formula & space group & case & method & remark & conduction-band effective mass [m_e] & experimental value \\
\hline
zincblende zinc(II) selenide & F$\bar{4}$3m & - & PBE+SOC & - & 0.09 & electron mass = 0.16 m_e (298 K, density-of-states) \\
trigonal Ga$_3$P$_2$As & P3m1 & - & DFT (PBEsol) & - & 0.09 & - \\
InAlP2 & P3m1 & - & DFT (PBEsol) & - & 0.35 & - \\
rock-salt CsH & Fm-3m & - & DFT (PBEsol) & - & 0.43 & - \\
rhombohedral KO$_3$Br & R3m & - & DFT-LDA & - & 0.52 & - \\
trigonal B$_2$NP & P3m1 & +1.5% biaxial (0001) strain at constant perpendicular cell length & DFT (PBEsol) & - & 0.41 & - \\
PbBrCl & P4/nmm & - & r2SCAN meta-GGA & - & 0.54 & - \\
Na4MgZn3As4 & I-42m & - & DFT-LDA & - & 0.06 & - \\
NaCl-type magnesium selenide & - & uniaxial strain ε = -1.5% along [110] & r2SCAN meta-GGA & doubtful & 0.30 & - \\
antifluorite sodium selenide & Fm$\bar{3}$m & at a pressure of 1 GPa & TASK & - & 0.33 & - \\
cubic LiAg$_3$Cl$_4$ & Pm$\bar{3}$m & - & DFT (PBEsol) & - & 0.27 & - \\
wurtzite aluminum nitride & P6$_3$mc & - & PW91 & - & 0.30 & - \\